Computed values

When RbAlF4 (P4/mbm) is calculated with r²SCAN, the E$_{form}$ is -3.7 eV/atom. We ran SevenNet-l3i5 (machine-learned potential) on Pd3Cu3Si2 (Pmmm) and found that its E$_{form}$ is -0.3 eV/atom. We ran WC on K$_{2}$NCl (P$\bar{6}$m2) and found that its mean density of states in a window of roughly ±0.2 eV centred on E$_{F}$ is 0.733 states/eV per atom. When wurtzite AlN (P63mc) (-4.5% uniaxial strain along [11-20], other dimensions held) is calculated with SevenNet-l3i5 (machine-learned potential), the E$_{strained}$ − E$_{unstrained}$ is 26.64 meV atom⁻¹ and the uniaxial stress σ (positive in tension) is -18.58 GPa. Experiment gives SiC (3C, F-43m) a smallest direct gap of 5.8 eV (X5v-X1c critical point transition, assigned with band calculation, reflectivity). We ran PBE on 6H-SiC (P63mc) (started as P63mc) and found that its theoretical minimum direct band gap is 3.124 eV. We ran PBE+U on ScZn$_{2}$CrO$_{5}$ (P6$_{3}$/mmc) and found that its length of lattice vector a is 3.315 Å and its c lattice constant is 22.65 Å. We ran PBE+D3(BJ) on Li$_{2}$P$_{3}$ (C2/m) (under an applied pressure of 4.5 GPa) and found that its theoretical band gap E$_{g}$ is 0.7 eV. We ran PBEsol on Ba$_{2}$SrHf$_{3}$O$_{9}$ (Cmmm) and found that its atomic volume is 14 A^3/atom. We ran rev-vdW-DF2 on InGa2PBi2 (I-4m2) (-1.5% biaxial strain in the (001) plane) (remark: doubtful: the average over energy may be far from the value at the Fermi level itself, and can even change the other way) and found that its mean density of states in a window of roughly ±0.2 eV centred on E$_{F}$ is 0.167 states/eV per atom. We ran PET-OMat-S (machine-learned potential) on KLi$_{2}$CuS$_{2}$ (P$\bar{6}$m2) and found that its lowest optical phonon frequency at Γ (imaginary shown as negative) is -161.0 1/cm. When ZnCdRh$_{4}$O$_{8}$ (F$\bar{4}$3m) is calculated with HSE06@PBE, the theoretical minimum direct band gap is 2.395 eV. We ran r²SCAN on CsCl-type AlNi (remark: without LO-TO splitting) and found that its highest optical phonon frequency at Γ is 311 1/cm. When Bi$_{3}$Sb (Pm) is calculated with PET-OMat-S (machine-learned potential) (remark: without LO-TO splitting), the highest optical phonon frequency at Γ is 129 1/cm. When PbSi$_{5}$C$_{6}$ (P3m1) is calculated with GFN1-xTB (tight binding), the bulk modulus is 184 GPa. When KAuO$_{5}$ (Ibam) is calculated with HSE06@PBE, the theoretical minimum direct band gap is 3.042 eV. We ran PBE on Ti$_{3}$VO$_{8}$ (C2/m) and found that its largest on-site spin moment is 0.871 Bohr magnetons.